Q: What does HSE06 give for Y3Zr (space group Pm-3m)?
A: The formation energy is 0.18 eV per atom.

Task: estimate the LDA result for BSeF (space group R3m).
Answer: elastic constant C13 8.72 GPa, elastic constant C33 43.17 GPa, elastic constant C44 8.57 GPa and Poisson's ratio (Hill average) 0.231

Q: What does SevenNet-l3i5 (machine-learned potential) give for the Ca-Cu-Zn compound Ca2CuZn6 (space group P-3m1) (remark: without LO-TO splitting)?
A: The highest zone-center phonon is 185 cm⁻¹.

Q: What does HSE06 give for Sn2Si2CGe3 (space group Amm2) (at a pressure of 8 GPa)?
A: The lowest optical phonon at the zone centre (negative if imaginary) is 36.08 cm⁻¹.

Task: estimate the rSCAN result for ordered Cd0.5Zn0.5SnO2 (space group Pm) (remark: doubtful: it includes the strain energy of another functional's geometry).
Answer: formation energy -1.33 eV per atom

Q: What does HSE06 give for CaMg2Bi2 (space group P-3m1) (at 0.5 GPa)?
A: The calculated smallest direct gap is 1.128 eV.

Task: estimate the PBEsol result for KScTe2 (space group P-3m1).
Answer: elastic Debye temperature 219.3 K

Task: estimate the PBEsol result for Rb3K3TeS2Se3 (space group R3) (uniaxial strain ε = -0.75% along [1-100]).
Answer: calculated smallest direct gap 1.000 eV

Task: estimate the HISS+SOC result for gamma-WO3 (at a pressure of 5 GPa).
Answer: calculated smallest direct gap 3.908 eV
Experimentally, WO3 (P21/c) at ambient pressure has a smallest direct gap of 3.5 eV (direct optical gap, photoelectrochemical).

Q: What does DD-r2SCANH+SOC give for cadmium sulfide (CdS) (space group P42/mnm) (uniaxial strain ε = -1.2% along [110])?
A: The calculated band gap is 2.84 eV.
Measurements on unstrained CdS (P63mc) find a band gap of 2.4 eV (295 K).

Task: estimate the PBEsol result for Nb4CP2N (space group P-3m1).
Answer: bulk modulus 241 GPa

Task: estimate the HISS result for strontium gold oxide (Sr2AuO4) (space group I4/mmm) (at the lattice parameters of Sr2CuO4).
Answer: calculated band gap 0.00 eV